HgCsCl2 (I4/mmm, No. 139); r2SCAN+rVV10; sunlight absorbed by an opaque piece: 83 %; daylight through a 10 nm film: 68 %; width of hyperbolic range: 0.00 eV; mean interband ε2 from 800 to 2500 nm: 2.0
CaY2Ag3 (P-3m1); r2SCAN; width of hyperbolic range: 0.00 eV; mean interband ε2 from 800 to 2500 nm: 22
Ga3AuCu4La2 (P-4m2, No. 115); r2SCAN; permittivity at 633 nm (ε1): -9.3; permittivity at 633 nm (ε2): 15
Bi4AgPd3Sr2 (P-4m2, No. 115); r2SCAN+rVV10; nearest neighbours (Pd–Bi): 2.68 Å; nearest neighbours (Ag–Bi): 2.83 Å; nearest neighbours (Sr–Bi): 3.59 Å
SnPtRu2Sc4 (R-3m, No. 166); r2SCAN; volume: 17.9 Å³ per atom
Zn8AuPt3 (I4/mmm, No. 139); r2SCAN; states at the Fermi level per eV per atom of its element (Pt 5d): 0.15; states at the Fermi level per eV per atom of its element (Au 5d): 0.043; states at the Fermi level per eV per atom of its element (Zn 3d): 0.008
Co2InSnO6 (R3); r2SCAN+U; energy of formation: -1.59 eV per atom
Na9O2Br3 (P-3m1); r2SCAN; mean electron mass: 0.35 electron masses
NpU2Rb3Se6 (C2/m, No. 12); r2SCAN+rVV10; hole mass (along a): 2.1 m_e; hole mass (along b): 4.3 m_e
Rh2AuTe4 (C2/m, No. 12); r2SCAN; electrons per atom (filled shells, Au 5d): 9.7; band centre from the Fermi level (filled shells, Au 5d): -4.57 eV; electrons per atom (filled shells, Rh 4d): 8.4; band centre from the Fermi level (filled shells, Rh 4d): -2.68 eV; electrons per atom (filled shells, Te 5s): 1.8; band centre from the Fermi level (filled shells, Te 5s): -11.83 eV
Ga3Pt2Ba4 (C2/m, No. 12); r2SCAN; mean Bader charge (Ba): 0.92 e; mean Bader charge (Pt): -1.40 e; mean Bader charge (Ga): -0.30 e
AlTc2Zr3 (P4/mmm, No. 123); r2SCAN; nearest neighbours (Zr–Tc): 2.80 Å; nearest neighbours (Zr–Al): 2.93 Å